Simulation summary

Formula, Case, Method, Remark, ¹⁷O quadrupole coupling constant (C_Q) [MHz]
amorphous InGaZnO4 of low density (4.75 g/cm³), "O atom (bonded to 1 Ga and 2 Zn; 3.72 Å from the defect) at interstitial H (charge +1; as a hydroxyl; nearest metals Ga at 2.4 Å, Ga at 2.6 Å, Zn at 2.7 Å, Zn at 2.9 Å and In at 3.2 Å)", LAK on r2SCAN geometries, such values missed their lab check; a learned potential made the glass, 5.28
amorphous In-Ga-Zn-O (In:Ga:Zn = 1:1:2), "O atom (bonded to 1 In and 2 Zn; 3.21 Å from the defect) at an O vacancy holding one H (charge +1; as H on metal; the missing O was bonded to 1 In, 1 Ga and 2 Zn; nearest metals Zn at 2.0 Å, Zn at 2.0 Å, In at 2.2 Å, Ga at 2.5 Å and Zn at 3.4 Å)", LAK on r2SCAN geometries, such values missed their lab check; a learned potential made the glass, 3.49